ωB97M-V//PBE0-D3(BJ) predicts that the gas-phase reaction [InH2F]2 → 2 InH2F (remark: not checked against measurements) has a 298 K dissociation enthalpy of 193.6 kJ mol⁻¹, a ΔG (298 K, 1 bar) of 143 kJ mol⁻¹, a ΔG (500 K, 1 bar) of 108 kJ mol⁻¹ and a ΔG (700 K, 1 bar) of 75 kJ mol⁻¹. PBEsol ΔSCF on r2SCAN+rVV10 geometries predicts that an O atom (in C6H20HfN3O3Sn; bonded to H, Sn and Hf) of the adsorbed product of the step Sn-O-H* + Hf(NMe2)4 → Sn-O-Hf(NMe2)3* + HNMe2 (earlier: SnCl4 binds at O-H and loses Cl as HCl, then H2O replaces the grafted group's Cl with OH, releasing HCl (three times)) on (101) face of alpha-cristobalite SiO₂ carrying 4.9 hydroxyls per square nanometre as single silanols (adsorbate coverage of 0.61 per nm²) (remark: its lab check passed, but had no case like this; the product may have lower forms) has an O 1s binding energy (referenced to the vacuum level of the adsorbate-free surface, calibrated to one measured line) of 537.69 eV and an O 1s binding energy shift relative to the substrate peak of -0.26 eV. PBE0-D3(BJ)//ωB97X-D3(BJ) gives the gas-phase dissociative ionization e⁻ + GeF4(OMe2) → GeF3(OMe2) + F⁺ + 2 e⁻ (remark: not checked against measurements) an Eth (thermochemical, 0 K) of 22.46 eV. harmonic transition-state theory on optB88-vdW//rev-vdW-DF2 predicts that the elementary step SiCl₃CH₃* → CH₃* + SiCl₃* on Ni-terminated δ-phase Ni₂Si(100) (b < a < c setting) (remark: the same calculation in rev-vdW-DF2 missed its lab check on barriers) has a log10 kf(200 °C) in s⁻¹ of 3.3, a log10 kf(300 °C) in s⁻¹ of 4.8, a log10 kf(400 °C) in s⁻¹ of 5.9, a base-10 logarithm of the per-site reverse rate constant in s⁻¹ at 300 °C and unit coverages of 3.3 and a log10 of the fraction of gas-phase collisions with the surface that lead to reaction at 300 °C of -2.7.